First-principles data

ordered Sc0.5Al0.5N (C2/m, #12), neutral vacant N site (next to 2 Al and 4 Sc), relative to the pure elements, supercell of 24 atoms / GGA-PBEsol / defect formation energy 3.77 eV
ordered In0.5Ga0.5As0.5Sb0.5 (R3m, #160), neutral vacant Ga site, relative to the pure elements, supercell of 28 atoms / PET-MAD-S 1.6 (machine-learned potential) / defect formation energy 2.40 eV
Ga3V3N8 (Pm, #6), neutral vacant vanadium site (site 1 of 3), relative to the pure elements, supercell of 28 atoms / PET-OMat-S+D3(BJ) (machine-learned potential) / defect formation energy 7.81 eV
ordered Ge0.5Si2.5N4 (Pm, #6), neutral Ge-on-Si antisite defect (site 2 of 5), relative to the pure elements, supercell of 28 atoms / GGA-PBE / defect formation energy 2.33 eV
GaAlO3 (P1, #1), neutral vacant O site (site 5 of 6), relative to the pure elements, supercell of 30 atoms / GGA-PBEsol / defect formation energy 4.91 eV
ScAl2InO6 (R3, #146), neutral vacant Al site (site 2 of 2), relative to the pure elements, supercell of 40 atoms / r²SCAN / defect formation energy 13.01 eV
molybdenite (molybdenum disulfide) (P6_3/mmc, #194), neutral vacant Mo site, 24-atom cell, S-rich growth conditions / LDA (remark: doubtful: it includes the strain energy of another functional's geometry) / defect formation energy 3.84 eV
Ta3TiC4 (Pm-3m, #221), neutral vacant Ti site, relative to the pure elements, supercell of 32 atoms / GGA-PBE / defect formation energy 4.92 eV